DFT results

At the DFT-HSE06 level, intermetallic HfLiZn (space group P-6m2) (at the lattice parameters of HfCuZn) shows a mean density of states in a window of roughly ±0.2 eV centred on EF of 0.671 states/eV per atom and a mean carrier speed at the Fermi energy of 3.676 10⁵ m/s.
At the r2SCAN+D3(BJ)-ATM level, CaNbSbO6 (space group Cm) (remark: doubtful: it includes the strain energy of another functional's geometry) shows a formation energy per atom of -2.5 eV atom⁻¹.
At the SCAN level, intermetallic Hf2MoCu (space group Fm-3m) shows a formation energy per atom of -0.2 eV atom⁻¹.
According to r2SCAN+D3(BJ), Sr2SnI6 (space group C2/m) has a calculated energy band gap of 2.6 eV.
According to PET-MAD-S 1.6 (machine-learned potential), MgSiF6 (space group Fm-3m) has a K0 of 92 GPa.
According to DFT-PBEsol, LiLuNiSn (space group F-43m) (remark: doubtful) has a static k value of 29.
According to DFT-r2SCAN, AlB4N5 (space group I-4m2) (at p = 5 GPa) has a volume change of -1.428 %.
At the DFT (LDA) level, Cs2Pb2Br3Cl3 (space group Cm) (remark: doubtful: it relaxed to a cell whose proportions differ from the given one's by over 8%) shows an electron band mass of 0.65 m_e.
According to r2SCAN+D3(BJ)-ATM+SOC, In5P4Sb (space group Imm2) (-1.2% equibiaxial strain in (100)) has a mean atomic volume of 27 Å³ per atom.
According to PBEsol+D4+SOC, Na2ThSb2 (sodium thorium antimonide) (space group P-3m1) has an electron band mass of 0.52 m_e.
At the DFT-PBEsol level, MgCdZn2O4 (magnesium cadmium zinc oxide) (space group I-4m2) (+3% equibiaxial strain in (001)) shows a mean atomic volume of 11 Å³ per atom.
At the DD-r2SCANH level, LaPbSbO6 (space group P312) (at p = 15 GPa) shows a calculated minimum direct band gap of 5.248 eV.